First-principles data

## Ga(C2H5)(OH)2 + H2O → Ga(OH)3 + C2H6 (gas-phase protonolysis)
transition-state theory with Eckart tunneling on PW6B95-D3(BJ)//ωB97X-D3(BJ) results
remark: the same calculation in ωB97M-V missed its lab check on rates
common logarithm of the high-pressure limiting rate coefficient in cm³ molecule⁻¹ s⁻¹ at 100 °C: -23.3
common logarithm of the high-pressure limiting rate coefficient in cm³ molecule⁻¹ s⁻¹ at 200 °C: -21.3
common logarithm of the high-pressure limiting rate coefficient in cm³ molecule⁻¹ s⁻¹ at 300 °C: -19.9
common logarithm of the high-pressure limiting rate coefficient in cm³ molecule⁻¹ s⁻¹ at 400 °C: -18.9

## single Cl atom inserted into amorphous W64B20N16, mean over cells, at the most stable site
r²SCAN results
remark: a most stable site has a host atom moved to another place, and a lower one may have been missed; a learned potential made the glass
Cl–host nearest-neighbor distance: 2.43 Å
chlorine coordination number: 7.3